Task: estimate the r2SCAN+rVV10 result for the reaction Al-O-H* + SiCl4 → Al-O-SiCl3* + HCl (next cycle's ligand exchange; following O-H* + AlMe3 → O-AlMe2* + CH4 and then O-AlMe2* + H2O → O-AlMe(OH)* + CH4 and then O-AlMe(OH)* + H2O → O-Al(OH)2* + CH4; the grafted Al is bonded to one O and one OH of the surface) on (101) surface of α-cristobalite SiO2 with 4.9 Q³ silanols per nm² (calculated in a cell of 1.63 square nanometers) (remark: the starting surface has a lower form).
Answer: E_HOMO − E_vac of the slab before the reaction step -7.54 eV, energy of the slab's lowest unoccupied state relative to the vacuum level before reaction -1.38 eV, top of the slab's occupied states referenced to vacuum after the step once any gaseous product has left -8.03 eV and E_LUMO of the reacted slab vs. vacuum (any gas-phase product removed) -1.54 eV

Q: What does r2SCAN+rVV10 give for the reaction O-H* + AlCl3 → O-AlCl2* + HCl (first ligand exchange) on chlorinated α-Al2O3(0001), with 5.1 terminal Cl and 5.1 bridging OH per nm² (1.37 nm² cell)?
A: The E_HOMO − E_vac of the slab before the reaction step is -8.77 eV, the energy of the slab's lowest unoccupied state relative to the vacuum level before reaction is -2.81 eV, the top of the slab's occupied states referenced to vacuum after the step once any gaseous product has left is -8.03 eV and the E_LUMO of the reacted slab vs. vacuum (any gas-phase product removed) is -2.57 eV.